{"formula": "delafossite CuAlO2", "sg": "R-3m", "xc": "a photodiode's simulation (drift-diffusion, with HSE06's gap and AMSET on r2SCAN's bands)", "remark": "for evenly absorbed light, since the calculation absorbs none", "PD bandwidth [GHz]": 1.11, "photocurrent density at saturation [A/cm²]": 176.2}